{"formula": "gas-phase reaction As(OMe)3 + H2O → As(OH)(OMe)2 + MeOH", "xc": "transition-state theory on PBE0-D3(BJ)", "remark": "not checked against measurements; the barrier from the reactants' complex may be much higher", "base-10 logarithm of the per-molecule reaction rate in s⁻¹ at 200 °C and p(co-reactant) = 100 Pa": -8.6, "base-10 logarithm of the per-molecule reaction rate in s⁻¹ at 300 °C and p(co-reactant) = 100 Pa": -6.8, "base-10 logarithm of the per-molecule reaction rate in s⁻¹ at 400 °C and p(co-reactant) = 100 Pa": -5.4}
{"formula": "the gas-phase reaction SiMe3(NC4H8) + H2O → SiMe3(OH) + pyrrolidine", "case": "NC4H8: pyrrolidino", "xc": "transition-state theory on ωB97M-V//PBE0-D3(BJ)", "remark": "not checked against measurements; the barrier from the reactants' complex may be much higher", "base-10 logarithm of the per-molecule reaction rate in s⁻¹ at 200 °C and p(co-reactant) = 100 Pa": -7.1, "base-10 logarithm of the per-molecule reaction rate in s⁻¹ at 300 °C and p(co-reactant) = 100 Pa": -5.6, "base-10 logarithm of the per-molecule reaction rate in s⁻¹ at 400 °C and p(co-reactant) = 100 Pa": -4.4}
{"formula": "gas-phase reaction TeEt2 + HF → TeEtF + C2H6", "xc": "transition-state theory on ωB97M-V//PBE0-D3(BJ)", "remark": "not checked against measurements; the barrier from the reactants' complex may be much higher", "base-10 logarithm of the per-molecule reaction rate in s⁻¹ at 200 °C and p(co-reactant) = 100 Pa": -20.2, "base-10 logarithm of the per-molecule reaction rate in s⁻¹ at 300 °C and p(co-reactant) = 100 Pa": -16.1, "base-10 logarithm of the per-molecule reaction rate in s⁻¹ at 400 °C and p(co-reactant) = 100 Pa": -13.2}
{"formula": "gas-phase reaction Ga(iPr)3 + HF → Ga(iPr)2F + C3H8", "xc": "transition-state theory on ωB97M-V//PBE0-D3(BJ)", "remark": "not checked against measurements; the barrier from the reactants' complex may be much higher", "base-10 logarithm of the per-molecule reaction rate in s⁻¹ at 200 °C and p(co-reactant) = 100 Pa": 1.7, "base-10 logarithm of the per-molecule reaction rate in s⁻¹ at 300 °C and p(co-reactant) = 100 Pa": 1.9, "base-10 logarithm of the per-molecule reaction rate in s⁻¹ at 400 °C and p(co-reactant) = 100 Pa": 2.1}
{"formula": "the gas-phase reaction Zn(OMe)2 + H2O → Zn(OH)(OMe) + MeOH", "xc": "transition-state theory on r2SCAN-D4//PBE0-D3(BJ)", "remark": "not checked against measurements; the saddle lies below the separated products; the reactants first form a complex; the barrier from the reactants' complex may be much higher", "base-10 logarithm of the per-molecule reaction rate in s⁻¹ at 200 °C and p(co-reactant) = 100 Pa": 5.7, "base-10 logarithm of the per-molecule reaction rate in s⁻¹ at 300 °C and p(co-reactant) = 100 Pa": 5.1, "base-10 logarithm of the per-molecule reaction rate in s⁻¹ at 400 °C and p(co-reactant) = 100 Pa": 4.8}
{"formula": "gas-phase reaction MoO2(acac)2 + H2 → MoO2H(acac) + Hacac", "case": "acac: acetylacetonato", "xc": "transition-state theory on ωB97M-V//PBE0-D3(BJ)", "remark": "not checked against measurements", "base-10 logarithm of the per-molecule reaction rate in s⁻¹ at 200 °C and p(co-reactant) = 100 Pa": -12.4, "base-10 logarithm of the per-molecule reaction rate in s⁻¹ at 300 °C and p(co-reactant) = 100 Pa": -9.4, "base-10 logarithm of the per-molecule reaction rate in s⁻¹ at 400 °C and p(co-reactant) = 100 Pa": -7.4}
{"formula": "the gas-phase reaction RuCl3 + H2 → RuHCl2 + HCl", "xc": "transition-state theory on ωB97M(2)//PBE0-D3(BJ)", "remark": "not checked against measurements; oxidative addition wasn't searched", "base-10 logarithm of the per-molecule reaction rate in s⁻¹ at 200 °C and p(co-reactant) = 100 Pa": -2.4, "base-10 logarithm of the per-molecule reaction rate in s⁻¹ at 300 °C and p(co-reactant) = 100 Pa": -1.2, "base-10 logarithm of the per-molecule reaction rate in s⁻¹ at 400 °C and p(co-reactant) = 100 Pa": -0.4}
{"formula": "the gas-phase reaction MoCpMe(CO)3 + NH3 → MoCp(NH2)(CO)3 + CH4", "xc": "transition-state theory on PBE0-D3(BJ)", "remark": "not checked against measurements; the barrier from the reactants' complex may be much higher", "base-10 logarithm of the per-molecule reaction rate in s⁻¹ at 200 °C and p(co-reactant) = 100 Pa": -21.5, "base-10 logarithm of the per-molecule reaction rate in s⁻¹ at 300 °C and p(co-reactant) = 100 Pa": -17.2, "base-10 logarithm of the per-molecule reaction rate in s⁻¹ at 400 °C and p(co-reactant) = 100 Pa": -14.2}
{"formula": "gas-phase reaction P(OiPr)3 + H2O → P(OH)(OiPr)2 + iPrOH", "xc": "transition-state theory on CCSD(T)//PBE0-D3(BJ)", "remark": "not checked against measurements; the barrier from the reactants' complex may be much higher", "base-10 logarithm of the per-molecule reaction rate in s⁻¹ at 200 °C and p(co-reactant) = 100 Pa": -17.4, "base-10 logarithm of the per-molecule reaction rate in s⁻¹ at 300 °C and p(co-reactant) = 100 Pa": -14.0, "base-10 logarithm of the per-molecule reaction rate in s⁻¹ at 400 °C and p(co-reactant) = 100 Pa": -11.7}
{"formula": "the gas-phase reaction Ru(dmpd)2 + NH3 → Ru(dmpd)(NH2) + Hdmpd", "case": "dmpd: 2,4-dimethylpentadienyl", "xc": "transition-state theory on ωB97M-V//PBE0-D3(BJ)", "remark": "not checked against measurements; the saddle lies below the separated products; the barrier from the reactants' complex may be much higher", "base-10 logarithm of the per-molecule reaction rate in s⁻¹ at 200 °C and p(co-reactant) = 100 Pa": -7.9, "base-10 logarithm of the per-molecule reaction rate in s⁻¹ at 300 °C and p(co-reactant) = 100 Pa": -6.1, "base-10 logarithm of the per-molecule reaction rate in s⁻¹ at 400 °C and p(co-reactant) = 100 Pa": -4.9}
{"formula": "gas-phase reaction GeBr4 + H2O → GeBr3(OH) + HBr", "xc": "transition-state theory on r2SCAN-D4//PBE0-D3(BJ)", "remark": "not checked against measurements; the barrier from the reactants' complex may be much higher", "base-10 logarithm of the per-molecule reaction rate in s⁻¹ at 200 °C and p(co-reactant) = 100 Pa": -6.4, "base-10 logarithm of the per-molecule reaction rate in s⁻¹ at 300 °C and p(co-reactant) = 100 Pa": -4.8, "base-10 logarithm of the per-molecule reaction rate in s⁻¹ at 400 °C and p(co-reactant) = 100 Pa": -3.6}
{"formula": "the gas-phase reaction Se(OiPr)2 + H2O → Se(OH)(OiPr) + iPrOH", "xc": "transition-state theory on CCSD(T)//PBE0-D3(BJ)", "remark": "not checked against measurements; the barrier from the reactants' complex may be much higher", "base-10 logarithm of the per-molecule reaction rate in s⁻¹ at 200 °C and p(co-reactant) = 100 Pa": -11.9, "base-10 logarithm of the per-molecule reaction rate in s⁻¹ at 300 °C and p(co-reactant) = 100 Pa": -9.4, "base-10 logarithm of the per-molecule reaction rate in s⁻¹ at 400 °C and p(co-reactant) = 100 Pa": -7.7}
{"formula": "gas-phase reaction TiCp(OMe)3 + H2 → TiCpH(OMe)2 + MeOH", "xc": "transition-state theory on CCSD(T)//PBE0-D3(BJ)", "remark": "not checked against measurements", "base-10 logarithm of the per-molecule reaction rate in s⁻¹ at 200 °C and p(co-reactant) = 100 Pa": -13.1, "base-10 logarithm of the per-molecule reaction rate in s⁻¹ at 300 °C and p(co-reactant) = 100 Pa": -10.2, "base-10 logarithm of the per-molecule reaction rate in s⁻¹ at 400 °C and p(co-reactant) = 100 Pa": -8.2}
{"formula": "the gas-phase reaction SiHMe3 + NH3 → SiHMe2(NH2) + CH4", "xc": "transition-state theory on CCSD(T)//PBE0-D3(BJ)", "remark": "not checked against measurements; the barrier from the reactants' complex may be much higher", "base-10 logarithm of the per-molecule reaction rate in s⁻¹ at 200 °C and p(co-reactant) = 100 Pa": -20.9, "base-10 logarithm of the per-molecule reaction rate in s⁻¹ at 300 °C and p(co-reactant) = 100 Pa": -16.8, "base-10 logarithm of the per-molecule reaction rate in s⁻¹ at 400 °C and p(co-reactant) = 100 Pa": -13.9}
{"formula": "the gas-phase reaction Zn(OtBu)2 + H2O → Zn(OH)(OtBu) + tBuOH", "xc": "transition-state theory on ωB97M-V//PBE0-D3(BJ)", "remark": "not checked against measurements; the saddle lies below the separated products; the reactants first form a complex; the barrier from the reactants' complex may be much higher", "base-10 logarithm of the per-molecule reaction rate in s⁻¹ at 200 °C and p(co-reactant) = 100 Pa": 4.2, "base-10 logarithm of the per-molecule reaction rate in s⁻¹ at 300 °C and p(co-reactant) = 100 Pa": 3.8, "base-10 logarithm of the per-molecule reaction rate in s⁻¹ at 400 °C and p(co-reactant) = 100 Pa": 3.5}
{"formula": "gas-phase reaction ScBr3 + H2O → ScBr2(OH) + HBr", "xc": "transition-state theory on r2SCAN-D4//PBE0-D3(BJ)", "remark": "not checked against measurements; the saddle lies below the separated products; the reactants first form a complex; the barrier from the reactants' complex may be much higher", "base-10 logarithm of the per-molecule reaction rate in s⁻¹ at 200 °C and p(co-reactant) = 100 Pa": 4.5, "base-10 logarithm of the per-molecule reaction rate in s⁻¹ at 300 °C and p(co-reactant) = 100 Pa": 5.1, "base-10 logarithm of the per-molecule reaction rate in s⁻¹ at 400 °C and p(co-reactant) = 100 Pa": 5.5}